DFT (r2SCAN) gives SnPd₆Sr₂P (No. 166) a compression modulus of 90 GPa.